First-principles data

Formula	Symmetry	System	Theory	Remark	Result
silicon carbide	F-43m	Al_Si substitutional defect at a 90° Shockley partial with C core, Burgers vector 1/6⟨112⟩, line along ⟨110⟩, glide plane (111), core structure: glide set, with the double-period reconstruction, one defect per 12.3 Å of line	dielectric-dependent r²SCAN hybrid on r²SCAN geometries	the same calculation in r2SCAN missed its lab check in Si	dislocation binding energy of the defect with charge -1, positive if attractive 0.53 eV
silicon	Fd-3m	cobalt replacing silicon at the Shockley partial of 90° character, Burgers vector 1/6⟨112⟩, line along ⟨110⟩, glide plane (111), core structure: glide set, with the double-period reconstruction, one defect per 15.4 Å of line	HSE06 on r²SCAN geometries	the same calculation in r2SCAN missed its lab check	Eb to the dislocation (Eb > 0 attractive), EF at midgap, q_core = 0, q_bulk = -1 0.96 eV; dislocation binding energy of the defect with charge 0, positive if attractive 1.00 eV; dislocation binding energy of the defect with charge -1, positive if attractive 0.74 eV